Simulation summary

SnBi2Sb2 (P-3m1) was studied in r²SCAN, where its electron mean free path–resistivity product λρ_0 equals 55.1 10⁻¹⁶ Ω m², its ρλ figure of merit along the optimum axis equals 49.6 10⁻¹⁶ Ω m², its ρλ along the worst axis equals 71.2 10⁻¹⁶ Ω m² and its degree of current spin polarization (negative when minority-spin dominated) equals 0.00 %.
The (001) surface of GdFeNi4 (Pmma) was studied in r²SCAN, where its workfunction equals 3.93 eV.
Within r²SCAN, SrZnOTe (P3m1) is found to have an E_f of -1.80 eV per atom.
LiSr4 (I4/mmm) was studied in r²SCAN, where its resistivity ρ at 300 K equals 23.6 μΩ·cm.
Within r2SCANh, Pb4Zr3TiO12 (Pm) is found to have a volume of 14.1 A^3/atom.
Within r2SCAN+rVV10, the (331) surface of BaSrAuP (F-43m) is found to have a surface formation energy of 0.73 J/m².
Within r²SCAN, K6(XeO6)(O2) (P-1) is found to have a calculated Kane parameter E_p for the transition across the lowest direct bandgap of 0.00 eV.
Within r2SCAN+U, Y2NiGeO6 (P2_1/c) is found to have a maximum local magnetic moment of 1.69 μB, a volume magnetization μ_0M of 0.00 T and an energy change from FM to the most stable non-FM ordering of -2 meV per magnetic atom.
NaFePtO4 (Pmc2_1) was studied in r2SCAN+U, where its volume equals 10.8 A^3/atom.
Within Boltzmann equation in r2SCAN+U, BaCu2O4 (Pnma) (temperature: 300) is found to have a lattice thermal conductivity κ_l along the lowest-conductivity direction, calculated with r²SCAN+U at 300 K of 1.92 W/(m·K), a κ_lat anisotropy (most conductive over least conductive direction) at T = 300 K calculated with r2SCAN+U of 11.2, a mean fractional phonon linewidth ⟨Γ/ω⟩ at T = 300 K from r²SCAN+U of 1.8 % and a relative contribution of phonon coherences to the lattice thermal conductivity at 300 K (BTE, r2SCAN+U) of 7.27 %.
LiAuGa (P63/mmc) was studied in PBEsol, where its B_0 equals 81 GPa.
Within r2SCANh, Ge2SeS (R3m) is found to have a magnetic moment per atom of 0.00 μ_B/atom.
Ti3GeC2 (P63/mmc) was studied in r²SCAN, where its magnetic moment per atom equals 0.00 μ_B/atom.
Within phonons at Γ and the response to a field (r2SCAN), Cu2BeGeS4 (I-42m) is found to have an ε_s (AMSET input) of 10.0 and an effective polar optical phonon energy of 50 meV.
TlSe-type InGaTe2 was studied in r²SCAN, where its magnetic moment per atom equals 0.00 μ_B/atom.
ZrH2S (R3m) (no spin) was studied in r²SCAN, where its volume equals 11.3 A^3/atom.
LiSn2As2 (R-3m) was studied in r²SCAN, where its E_f equals -0.29 eV per atom.
Hg2GeSe4 (P-42m) was studied in DD-RSH-CAM with spin-orbit coupling, where its calculated smallest vertical gap relative to the band gap E_g, both from DD-RSH-CAM equals 0.00 eV.
Within r²SCAN, a (100)-oriented surface of SmAcBe2O5 (P2_1/c) is found to have a surface formation energy of 1.11 J/m².
Within r²SCAN, Sn27O52 (P2/m) is found to have a magnetic moment per atom of 0.00 μ_B/atom.
A (110)-oriented surface of Sc3CdN (Pm-3m) was studied in r²SCAN, where its workfunction equals 2.69 eV.
Within PBEsol, from the optical spectrum, MgTi3N4 (Pm-3m) (wavelength: 633, thickness: 10) is found to have a Drude plasma frequency of 5.69 eV.
Tb2Au2Sn (P4/mbm) was studied in r2SCAN, for the best-conducting or the mean polarisation (remark: above a zero of ε1 at 6.00 eV that is too damped to count), where its lowest plasmon resonance energy (max-conductivity or avg. polarization) equals 13.66 eV.
Tl4HgNb2O8 (C2/m) was studied in HSE06, where its volume equals 22.7 A^3/atom.